DFT results

When Na2ZrSe3 (space group C2/m) (gap: HSE06, wavelength: 589, thickness: 500) is calculated with an independent-particle absorption spectrum (r²SCAN, shifted to HSE06's gap), the calculated height of the onset of absorption above the band gap is 0.42 eV, the refractive index at 589 nm is 2.98 and the birefringence at 589 nm is 0.363.